First-principles data

formula; space group; case; functional; remark; defect formation enthalpy ΔH_f [eV]
trigonal La3CoAl3Sn2; No. 157; v_La^{×} center, 27-atom cell, from the pure elements; HSE06; doubtful: it includes the strain energy of another functional's geometry; 3.81
hexagonal Ba5Sb3; No. 193; Sb_i^{×} center, 32-atom cell, Sb-rich; MS0; doubtful: it includes the strain energy of another functional's geometry; -1.51
tetragonal Pd6ZnBi; No. 123; Zn_Bi^{×} center, 32-atom cell, from the pure elements; PBEsol; -; 0.33
BaPdGeSi2; I4mm; neutral Pd vacancy, 45-atom cell, from the pure elements; r²SCAN-L; doubtful: it includes the strain energy of another functional's geometry; 2.54
monoclinic HfSn3S6Se2; No. 6; v_Sn^{×} center (next to 2 S and 4 Se), 24-atom cell, from the pure elements; r²SCAN+rVV10; doubtful; 4.08
cubic Mn3Co8Si5; No. 221; Co_Si^{×} center (site 1 of 3), 32-atom cell, from the pure elements; PBEsol; -; 1.00
Cd7Se6Te; R3m; neutral Cd interstitial, 42-atom cell, from the pure elements; PET-MAD-S 1.6 (machine-learned potential); -; 1.78
CsPd2F5; C2/m; neutral He interstitial, 32-atom cell, from the pure elements; r²SCAN+SOC; doubtful: it includes the strain energy of another functional's geometry; -0.32
rhombohedral InGa4Al2As7; No. 160; v_Ga^{×} center (site 3 of 4), 42-atom cell, from the pure elements; PBEsol; doubtful; 3.21
monoclinic MgSc2HfN4; No. 10; v_Hf^{×} center, 32-atom cell, from the pure elements; mBEEF; doubtful: it includes the strain energy of another functional's geometry; 11.39
monoclinic HfPt4S4Se6; No. 12; v_Se^{×} center (site 1 of 3), 30-atom cell, from the pure elements; r²SCAN+D3(BJ); -; 2.28
rhombohedral Ba3MgLa3Se8; No. 166; v_Se^{×} center (5-fold site), 30-atom cell, from the pure elements; HSE06; doubtful: it includes the strain energy of another functional's geometry; 4.85
monoclinic ZrCu5Al7; No. 5; v_Cu^{×} center (next to 7 Al and 3 Cu), 26-atom cell, from the pure elements; PBEsol; -; 1.02
rhombohedral In4Al3P7; No. 160; v_In^{×} center (site 4 of 4), 42-atom cell, from the pure elements; LDA; doubtful: it includes the strain energy of another functional's geometry; 4.20
orthorhombic magnesium telluride; No. 44; O_i^{×} center, under +0.5% of biaxial strain in the (110) plane, 32-atom cell, Mg-rich; LAK; doubtful: it includes the strain energy of another functional's geometry; -0.43
trigonal Sn2Ge2S3Se5; No. 156; S_Sn^{×} center (next to 3 S and 3 Se), 36-atom cell, from the pure elements; r²SCAN; doubtful: it includes the strain energy of another functional's geometry; 2.57
orthorhombic In7AlAs8; No. 25; v_In^{×} center (site 4 of 5), 32-atom cell, from the pure elements; r²SCAN; -; 3.89
Pt5Se8Te2; P-3m1; neutral Pt interstitial, 45-atom cell, from the pure elements; LDA; doubtful: it includes the strain energy of another functional's geometry; 0.86
Zn3Ga3Al; R-3; neutral He interstitial, 28-atom cell, from the pure elements; HSE06; doubtful: it includes the strain energy of another functional's geometry; 2.27
monoclinic KGeF3; No. 11; K_i^{×} center, 30-atom cell, from the pure elements; SevenNet-l3i5+D3(BJ) (machine-learned potential); -; -0.93
monoclinic Au7Ag5; No. 12; v_Ag^{×} center (next to 2 Ag and 10 Au), 36-atom cell, Au-rich; rev-vdW-DF2; doubtful: it includes the strain energy of another functional's geometry; 0.75
tetragonal MgNbGa2; No. 123; v_Nb^{×} center, 32-atom cell, from the pure elements; PET-OMat-S (machine-learned potential); -; -0.04
tetragonal Mg2FeRh4Ge; No. 123; v_Mg^{×} center (site 2 of 2), 32-atom cell, from the pure elements; r²SCAN; -; 2.64
monoclinic InAl7P3As5; No. 8; v_P^{×} center (next to 2 Al and 2 In), 48-atom cell, from the pure elements; LDA; doubtful: it includes the strain energy of another functional's geometry; 3.29